DFT results

Q: What does PBE give for BaMg2P2 (11-20) (space group P-3m1) (11.0 Å film)?
A: The electron affinity is 2.74 eV.

Task: estimate the PBE+D3(BJ) result for SiO2 (010) (space group Cc) (13.2 Å film).
Answer: electron affinity 4.95 eV
In experiments on SiO2 (amorphous), the electron affinity is 0.9 eV (300 K, approximate).

Task: estimate the r2SCAN result for rutile GeO2 (100) (space group P4_2/mnm) (8.9 Å film).
Answer: electron affinity 5.95 eV

Task: estimate the PBE result for ordered Ga0.8Al0.2Sb (11-20) (space group R3m) (8.7 Å film).
Answer: electron affinity 3.97 eV